Calculated properties

We ran PBEsol on TiTa2C in Cmmm and found that its formation energy from the elements is -0.36 eV atom⁻¹.
We ran WC on Nb3TiN3 in Immm (remark: doubtful: it includes the strain energy of another functional's geometry) and found that its formation energy from the elements is -1.45 eV atom⁻¹.
When Sr2MnBr6 in R-3 is calculated with r²SCAN (remark: doubtful: it includes the strain energy of another functional's geometry), the formation energy from the elements is -2.10 eV atom⁻¹.
When SrPb2N2 in P-3m1 is calculated with RPA@r2SCAN, the formation energy from the elements is -0.20 eV atom⁻¹.
When Mn2FeInN in P4/mmm is calculated with RPA@PBEsol (remark: doubtful: it includes the strain energy of another functional's geometry), the formation energy from the elements is -0.08 eV atom⁻¹.
When Sc5FePd4 in P4/mmm is calculated with SevenNet-l3i5 (machine-learned potential), the formation energy from the elements is -0.77 eV atom⁻¹.
When LuScP2 in R-3m is calculated with PBEsol, the formation energy from the elements is -1.57 eV atom⁻¹.
When Rh2Ni3 in Immm is calculated with PBEsol, the formation energy from the elements is 0.06 eV atom⁻¹.
When Sc2GaAlN4 in Cm is calculated with r2SCAN+rVV10 (remark: doubtful: it includes the strain energy of another functional's geometry), the formation energy from the elements is -1.52 eV atom⁻¹.
We ran r²SCAN on LaAuZn2Si in Imm2 and found that its formation energy from the elements is -0.61 eV atom⁻¹.
We ran HSE06 on ordered VSe1.5Te0.5 in R3m (remark: doubtful: it includes the strain energy of another functional's geometry) and found that its formation energy from the elements is -0.74 eV atom⁻¹.
When Sr3Ag4Si2 in C2/m is calculated with SG4 (remark: doubtful: it includes the strain energy of another functional's geometry), the formation energy from the elements is -0.27 eV atom⁻¹.
When CsNa2As in R3m is calculated with LDA (remark: doubtful: it includes the strain energy of another functional's geometry), the formation energy from the elements is -0.37 eV atom⁻¹.
When MoW2Se3Te3 in P3m1 is calculated with SevenNet-l3i5 (machine-learned potential) (remark: doubtful: it includes the strain energy of another functional's geometry), the formation energy from the elements is -0.26 eV atom⁻¹.
When La2Pd4P3 in I-4m2 is calculated with optB86b-vdW (remark: doubtful: it includes the strain energy of another functional's geometry), the formation energy from the elements is -1.11 eV atom⁻¹.
When NiCu4 in I4/mmm is calculated with PBEsol, the formation energy from the elements is 0.01 eV atom⁻¹.